Calculated properties

Crystal; Space group; Method; Excess enthalpy over a mechanical mixture of F-43m ZnSe and F-43m ZnS [meV per atom]
Zn3Se2S; Imm2; DFT (PBE); 6.185